Simulation summary

- bare (010) surface of NiSi (space group Pnma, b < a and b < c), surface Ni atom (bonded to 4 Si, and to Cl of the adsorbate; 0.2 Å above the adsorbate-free surface's top heavy atom) beside reacted SiMe2Cl2 (split into C2H6ClSi (on Ni and Si) and Cl (on Si)), adsorbed at a surface density of 0.89 × 10¹⁴ per cm²: r2SCAN+rVV10 (remark: the thin slab distorts; the surface is metastable, as it has a lower form; other products may be lower) length of the shortest nickel–silicon bond 2.22 Å, maximum Ni–Si bond length 2.34 Å, d(Ni–Cl_ads) 2.42 Å